1. Pd2 Pt1 Sn4 (C2/m), constrained to the Pd2NiSn4 lattice: r²SCAN mean NN distance 2.661 Å, average distance from the Pt site to its 8 nearest neighbors 2.738 Å
2. Cu2 Mg1 O4 Zn1 (Pmm2), constrained to the MgSn2ZnO4 lattice: rev-vdW-DF2 mean NN distance 1.950 Å, average distance from the Cu site to its 4 nearest neighbors 1.945 Å
3. RuAgCu2 (P2/m), +3.6% biaxial strain in the (001) plane, other dimensions held: r²SCAN mean NN distance 2.637 Å, distance from copper to the closest atom in its first coordination shell 2.637 Å, distance from copper to the furthest atom in its first coordination sphere 2.808 Å
4. Lu1 O3 Sc1 (R-3c), constrained to the YLuO3 lattice: r²SCAN mean NN distance 2.058 Å, average distance from the Sc site to its 3 nearest neighbors 2.009 Å